First-principles data

B1 Nd1 Pt3 (space group No. 99), CB electrons by HSE06 => Seebeck coefficient α for a doping density of 1e+18/cm³ at 900 K 1 uV/K, Seebeck coefficient α for a doping density of 1e+19/cm³ at 900 K 1 uV/K, Seebeck coefficient α for a doping density of 1e+20/cm³ at 900 K 1 uV/K, Seebeck coefficient α for a doping density of 1e+21/cm³ at 900 K -4 uV/K
BaCaAl4O8 (space group Imm2) by r2SCAN => ε_inf 2.91, ionic permittivity 6.93, refractive index (RI) 1.71, birefringence magnitude 0.016, sub-gap reflectivity R 0.068, α_el 17.1 Å³ per formula unit
Se3 Sn1 (space group No. 11) by r²SCAN+rVV10 (remark: without LO-TO splitting) => highest phonon wavenumber at q = 0 (without LO–TO splitting) 335 cm-1
Gd3Y5O12 (space group P1) by r²SCAN and HSE06 => maximum e_33 over all directions 0.03 C m⁻², maximum longitudinal piezoelectric coefficient d_33* 0.1 pC/N, largest shear piezoelectric strain coefficient 0.2 pC/N, magnitude of the piezoelectric charge constant under hydrostatic pressure 0.2 pC/N, largest longitudinal piezoelectric voltage constant 1.2 mV m/N, largest squared electromechanical coupling coefficient for thickness vibration 0.0 %
CuUO4 (space group P21/c) by r2SCAN => formation energy relative to the convex hull 9 meV atom⁻¹, cohesive energy (E_coh) 5.86 eV/atom, density 7.72 g/cm3, formation energy with SOC -2.446 eV/atom
In1 Li1 O8 Rh4 (space group No. 216), hole transport by HSE06 with spin–orbit coupling => Seebeck coefficient α for a doping density of 1e+18/cm³ at 300 K 763 uV/K, Seebeck coefficient α for a doping density of 1e+19/cm³ at 300 K 564 uV/K, Seebeck coefficient α for a doping density of 1e+20/cm³ at 300 K 367 uV/K, Seebeck coefficient α for a doping density of 1e+21/cm³ at 300 K 181 uV/K
lanthanum fluoride selenide (space group No. 194), CB electrons by r²SCAN with spin–orbit coupling => Seebeck coefficient α for a doping density of 1e+18/cm³ at 900 K -543 uV/K, Seebeck coefficient α for a doping density of 1e+19/cm³ at 900 K -347 uV/K, Seebeck coefficient α for a doping density of 1e+20/cm³ at 900 K -167 uV/K, Seebeck coefficient α for a doping density of 1e+21/cm³ at 900 K -70 uV/K
PbBiO(PO4) (space group P-1), at 300 K by r2SCAN => cubic anharmonic force as a percentage of the harmonic force at classical thermal displacements 14, 100 × τ_4ph⁻¹/τ_total⁻¹ for heat-carrying modes 18, percentage contribution of tunneling to thermal conductivity 24